Calculated properties

trigonal ordered TaWSe3.5Te0.5 (space group P3m1), sulfur-for-selenium substitution (site 5 of 7), 1 out of 21 by PBE+D3(BJ) → ΔE_sub -0.45 eV
rhombohedral Li2Pt3SN8 (space group R-3m) by PBE → density 7.926 g/cc, mean nearest-neighbor separation 1.916 angstrom, lattice constant a 6.174 angstrom, unit-cell edge length c 14.15 angstrom, average distance d_avg from Pt to the 6 nearest atoms 2.061 angstrom
In3GaSe3S (space group P3m1), Si substituting for Ga, 1 in 4 by PET-OMat-S (machine-learned potential) (remark: doubtful: it includes the strain energy of another functional's geometry) → ΔE_sub 1.32 eV
pyrite-type rhodium diselenide by PET-OMAD-S (machine-learned potential) → formation enthalpy -0.47 eV atom⁻¹
MnP-type palladium monogermanide (space group Pnma), (100) face, t_film = 11.7 Å by PBE → E_vac − EF 4.61 eV
rock-salt sodium chloride, (110) face, t_film = 15.8 Å by PBE+D4 → ionization energy 6.27 eV; vs lab value: NaCl (Fm-3m): ionisation energy 8.54 eV (photoelectric threshold)
monoclinic BiSb3Se3Te3 (space group Cm) by HSE06 → computed highest occupied to lowest unoccupied eigenvalue gap 0.153 eV
orthorhombic ordered TiNCl0.75Br0.25 (space group Fmm2), nanosheet, 2-layer slab by r2SCAN+D3(BJ)-ATM (remark: doubtful) → E_vac − E_CBM 6.10 eV